First-principles data

- CsLiSiP₂ (space group No. 119): r²SCAN+rVV10 density 3.45 g/cm³, energy above competing phases 78 meV/atom, cohesive energy 3.42 eV/atom
- Li₃PS₄ (space group No. 121): r²SCAN+rVV10 density 1.94 g/cm³, energy above competing phases 9 meV/atom, cohesive energy 3.66 eV/atom
- β-K₂AgF₄: r2SCAN density 3.59 g/cm³, energy above competing phases -10 meV/atom, cohesive energy 3.46 eV/atom
- PbBi₄Te₇ (space group No. 164): r²SCAN+rVV10 density 7.69 g/cm³, energy above competing phases 1 meV/atom, cohesive energy 2.87 eV/atom [measured: density = 7.89 g/cm³ (kochkarite, calculated from X-ray cell)]
- IrSbTe (space group No. 198): r2SCAN density 10.94 g/cm³, cohesive energy 4.46 eV/atom [measured: density = 11.2 g/cm³ (pyrite type, 298 K, ordered, X-ray density)]
- (H₃O)I (space group No. 160): r²SCAN+rVV10 density 3.03 g/cm³, energy above competing phases -17 meV/atom, cohesive energy 2.96 eV/atom
- CuVO₃ (space group No. 204): r2SCAN density 5.74 g/cm³, energy above competing phases 75 meV/atom, cohesive energy 5.26 eV/atom, states at Fermi level 0.27 per eV per atom
- Li2LaAs2 (space group I4/mmm): PBE density 5.04 g/cm³, energy above competing phases 84 meV/atom, cohesive energy 3.63 eV/atom, states at Fermi level 0.49 per eV per atom
- Mn2SnSb (space group Pmmn): r2SCAN density 6.89 g/cm³, cohesive energy 3.19 eV/atom, states at Fermi level 0.351 per eV per atom
- RbCaBi (space group No. 62): r2SCAN density 4.64 g/cm³, energy above competing phases 32 meV/atom, cohesive energy 2.56 eV/atom
- Au₂MoO₄ (space group No. 141): PBE density 6.20 g/cm³, energy above competing phases 84 meV/atom, cohesive energy 4.60 eV/atom
- Al₂SiCN₂ (space group No. 36): r2SCAN density 3.25 g/cm³, energy above competing phases 39 meV/atom, cohesive energy 5.99 eV/atom
- BaMg4GeAs2 (space group P4/mmm): r²SCAN+rVV10 density 3.94 g/cm³, energy above competing phases 30 meV/atom, cohesive energy 3.28 eV/atom
- BaAl₂Te₄ (space group No. 125): r²SCAN+rVV10 density 4.75 g/cm³, energy above competing phases -69 meV/atom, cohesive energy 3.88 eV/atom
- K2TaTcN4 (space group P21): r²SCAN+rVV10 density 4.79 g/cm³, energy above competing phases 94 meV/atom, cohesive energy 5.14 eV/atom, states at Fermi level 0.07 per eV per atom
- SrLaF₄ (space group No. 123): r2SCAN density 5.08 g/cm³, energy above competing phases 120 meV/atom, cohesive energy 5.54 eV/atom, states at Fermi level 0.10 per eV per atom
- chalcopyrite CuInSe2 (space group I-42d): r2SCAN density 5.69 g/cm³, energy above competing phases -36 meV/atom, cohesive energy 3.40 eV/atom [measured: density = 5.65 g/cm³ (298 K), cohesive energy = 3.239 eV per atom (mass spectrometry)]
- LaCu₂In (space group No. 225): r2SCAN density 7.86 g/cm³, energy above competing phases 66 meV/atom, cohesive energy 3.82 eV/atom, states at Fermi level 0.35 per eV per atom
- RuNbO₄ (space group No. 65): r2SCAN density 6.35 g/cm³, cohesive energy 6.05 eV/atom, states at Fermi level 0.263 per eV per atom
- CsFeSi2O6 (space group Fdd2): PBE density 3.08 g/cm³, energy above competing phases 51 meV/atom, cohesive energy 5.59 eV/atom
- Sr₂ZnP₂ (space group No. 36): LAK density 3.78 g/cm³, energy above competing phases -56 meV/atom
- RbCuCl₂ (space group No. 15): r²SCAN+rVV10 density 3.56 g/cm³, energy above competing phases 26 meV/atom, cohesive energy 3.35 eV/atom
- BaAuRuO₅ (space group No. 74): r2SCAN density 7.48 g/cm³, energy above competing phases 30 meV/atom, cohesive energy 4.69 eV/atom
- Fe₂Co₃ (space group No. 166): r2SCAN density 8.47 g/cm³, energy above competing phases 28 meV/atom, cohesive energy 4.85 eV/atom, states at Fermi level 0.50 per eV per atom
- Na8Li15F23 (space group P-1): r²SCAN+rVV10 density 2.62 g/cm³, cohesive energy 4.22 eV/atom
- Tl₃CrCl₅ (space group No. 63): r²SCAN+U+rVV10 density 5.86 g/cm³, energy above competing phases 51 meV/atom
- Sr₃CrOsO₇ (space group No. 107): r2SCAN density 6.63 g/cm³, energy above competing phases 26 meV/atom, cohesive energy 5.57 eV/atom, states at Fermi level 0.18 per eV per atom
- ScAgSn (space group No. 216): r2SCAN density 6.21 g/cm³, cohesive energy 3.70 eV/atom
- LuYAu (space group No. 62): r2SCAN density 10.09 g/cm³, cohesive energy 4.68 eV/atom, states at Fermi level 0.694 per eV per atom
- trirutile-type LiV₂F₆: r²SCAN+U density 3.66 g/cm³, energy above competing phases -15 meV/atom, states at Fermi level 0.25 per eV per atom
- Cs₂KBiCl₆ (space group No. 84): r²SCAN+rVV10 density 3.81 g/cm³, energy above competing phases 7 meV/atom, cohesive energy 3.25 eV/atom
- Ca₂SnN₂ (space group No. 64): r2SCAN density 4.40 g/cm³, energy above competing phases -21 meV/atom, cohesive energy 4.23 eV/atom, states at Fermi level 0.04 per eV per atom